DFT (r2SCAN) gives NaHg2GaS4 in I-42m (+1.5% biaxial strain in the (001) plane) a hole mass (harmonic mean over directions) of 0.395 m_e, an energy relative to the unstrained cell of 1.256 meV/atom and a mean in-plane stress, positive in tension of 0.513 GPa.
DFT (r2SCAN) gives Pb3SnHgS5 in R3m a hole mass (harmonic mean over directions) of 0.394 m_e.
WC predicts that Sr2LuNbO6 in C2/m (remark: doubtful) has a hole mass (harmonic mean over directions) of 0.853 m_e.
DFT (PBEsol) gives bismuth antimonate in I41/amd (lattice parameters set to BiVO4 values) a hole mass (harmonic mean over directions) of 0.683 m_e, an elastic constant C11 of 294.1 GPa, an elastic constant C12 of 98.99 GPa, an elastic constant C13 of 145.4 GPa and an elastic constant C33 of 336.1 GPa.
rVV10 predicts that C14H18Ag2Cl4N2 in C2/m (ε_biax = -1.5% in the (001) plane) (remark: doubtful: the gap is so narrow that the bands may be inverted) has a hole mass (harmonic mean over directions) of 2.369 m_e.
DFT (PBEsol) predicts that YAlCO in R-3m (uniaxial [11-20] strain of -1.6%) has a hole mass (harmonic mean over directions) of 0.420 m_e, an energy relative to the unstrained cell of 2.966 meV/atom and a uniaxial stress, positive in tension of -4.436 GPa.
DFT (r2SCAN) predicts that KNaBeGeCl6 in R3 (ε_biax = +2% in the (0001) plane) (remark: doubtful) has a hole mass (harmonic mean over directions) of 4.961 m_e.
DFT (LDA) predicts that CuScTe2 in P-4m2 has a hole mass (harmonic mean over directions) of 0.557 m_e.
MS-B86bl predicts that MgZn2WN4 in I-42m has a hole mass (harmonic mean over directions) of 0.841 m_e.
DFT (r2SCAN) predicts that Cd2Hf3O8 in C2/m (remark: doubtful) has a hole mass (harmonic mean over directions) of 1.682 m_e.
DFT (r2SCAN) predicts that lanthanum tantalate in I41/a (at p = 20 GPa) has a hole mass (harmonic mean over directions) of 2.066 m_e.
r2SCAN+rVV10 predicts that Sn2GeS6 in R-3 (at p = 4 GPa) has a hole mass (harmonic mean over directions) of 0.612 m_e.